DFT results

gas-phase reaction SiCl3CH3 → SiCl2CH2 + HCl
functional: PBE0-D3(BJ)
magnitude of the imaginary frequency at the transition state: 555 cm-1
dTS(C-H), breaking bond: 1.656 Å
dTS(Si-Cl), breaking bond: 2.949 Å
Cl-H bond length in the transition state (forming bond): 1.449 Å

gas-phase abstraction pathway from MoO2Br2 + SiH3 to MoO2Br + SiH3Br
functional: collision theory for hard spheres 5 Å across
remark: not checked against measurements; no saddle was found, and the real rate may be far lower
log10 of an upper limit on the rate constant (cm³ molecule⁻¹ s⁻¹) at 100 °C in the high-pressure limit: -9.4
log10 of an upper limit on the rate constant (cm³ molecule⁻¹ s⁻¹) at 200 °C in the high-pressure limit: -9.3
log10 of an upper limit on the rate constant (cm³ molecule⁻¹ s⁻¹) at 300 °C in the high-pressure limit: -9.3
log10 of an upper limit on the rate constant (cm³ molecule⁻¹ s⁻¹) at 400 °C in the high-pressure limit: -9.3

an adlayer of OH on Mo(110), 1.12 nm² cell
functional: rev-vdW-DF2
work function at a coverage of 0.9 per nm²: 4.45 eV
q_Bader per adsorbate (average, 0.9 nm⁻²): -0.64 e
work function at a coverage of 2.7 per nm²: 3.71 eV
q_Bader per adsorbate (average, 2.7 nm⁻²): -0.65 e
work function at a coverage of 5.3 per nm²: 2.81 eV
q_Bader per adsorbate (average, 5.3 nm⁻²): -0.67 e

clean (0001) surface of β-Si3N4, surface N atom (bonded to 3 Si, and to Hf of the adsorbate; 1.7 Å below the adsorbate-free surface's top heavy atom; one of 6 alike) beside the adsorbed product of the step HfCl3* → HfCl2* + Cl* (earlier: HfCl4 dissociates at its bond to Cl), adsorbed at a surface density of 0.67 × 10¹⁴ per cm²
functional: PBEsol ΔSCF on r2SCAN+rVV10 geometries
remark: its lab check passed, but had no case like this; the surface is metastable, as it has a lower form; the product may have lower forms
BE(N 1s) relative to E_vac of the surface prior to adsorption (single-line experimental calibration): 403.16 eV
N 1s chemical shift referenced to the substrate's own N 1s line: 0.35 eV